According to one-shot HSE06 on r2SCAN+rVV10 orbitals and geometries, a free-standing (-111) slab of monoclinic (P21/c) Hf0.5Zr0.5O2 with 6 cation layers (Hf and Zr in alternate planes, bare, doped with 1 Ce for Hf per 44 Å² cell, dopants in the outermost cation layer) (remark: the same calculation in r2SCAN+rVV10 missed its lab check) has a Ce dopant segregation energy referenced to the mid-film position, negative for favorable segregation of -1.069 eV per Ce.